1. Hg2P3Cl (C2/c), F on Cl's site, in the growth that favours it most: r²SCAN with HSE06 band edges defect formation energy at mid-gap 0.69 eV
2. MgHg2Se2S (Cmc21), neutral Hg vacancy, Hg-rich: r²SCAN+rVV10 formation energy 2.43 eV
3. MgS (1 1 0) surface (F-43m), terminated by MgS over MgS, from the bulk band edges: r2SCAN meta-GGA electron affinity 2.68 eV
4. monoclinic As2Co (1 0 0) surface, terminated by As over Co: r2SCAN meta-GGA out-of-plane displacement of outer arsenic atoms (positive away from the slab centre) -0.15 Å
5. NaPb3 (Pm-3m), (111) surface, ending in NaPb3 over NaPb3: r2SCAN meta-GGA out-of-plane displacement of outer sodium atoms (positive away from the slab centre) 0.17 Å, out-of-plane displacement of outer lead atoms (positive away from the slab centre) -0.12 Å
6. Fe3Si (Fm-3m), isolated Ga solute atom: r2SCAN meta-GGA (remark: it replaces Si) heat of solution ΔH_sol at the solubility limit 0.42 eV, volume difference relative to the pure host 4.1 Å³ per solute atom
7. AlNO2Zn2 (Cmc21), Li_Zn: r²SCAN with HSE06 band edges (remark: further charges may be stable) ZPL of the conduction-band-to-defect transition (initial charge state 0) 1.66 eV, reorganization energy for electron capture by the q = 0 defect 0.80 eV, mean phonon energy ħω for electron capture at q = 0 67 meV, lower limit of the Huang-Rhys parameter for electron capture at q = 0 11.9, classical energy barrier to non-radiative electron capture by the defect in charge state 0 0.23 eV, luminescence peak if a centre of charge 0 captures an electron radiatively 0.86 eV
8. paolovite (Pd2Sn), (1 0 1) face, terminated by Pd over Sn and 2 Pd: r2SCAN meta-GGA out-of-plane displacement of outer palladium atoms (positive away from the slab centre) -0.26 Å
9. Ca2SiS4 (Pnma), (010) surface, ending in half a plane of Ca over S: r2SCAN meta-GGA average surface energy 0.65 J m⁻², energy of filled surface states above the top of the valence band 0.71 eV, half the trace of the mean surface stress tensor (tensile positive) 0.2 N/m
10. Ba2Mn3O2Sb2 (I4/mmm), isolated Mo solute atom: r2SCAN meta-GGA (remark: it replaces Mn) heat of solution ΔH_sol at the solubility limit 1.27 eV, volume difference relative to the pure host -6.7 Å³ per solute atom, μ_solute 2.1 μ_B
11. AgCu2S4Ta (1 0 1) surface (P-42m), terminated by half a layer of AgCu over S: r2SCAN meta-GGA out-of-plane displacement of outer copper atoms (positive away from the slab centre) -0.29 Å, out-of-plane displacement of outer silver atoms (positive away from the slab centre) -1.98 Å
12. cubic diamond (C), P_C: r2SCAN meta-GGA (1+/0) CTL above the VBM 4.09 eV; vs experiment: C (diamond, Fd-3m): defect level below the conduction band = 0.6 eV (for P, donor)